## SrZn2F6 [P-31m], (10-10) surface, ending in half a plane of SrF2 over Zn, from the bulk band edges
hybrid DFT (HSE06) results
ionization energy: 9.3 eV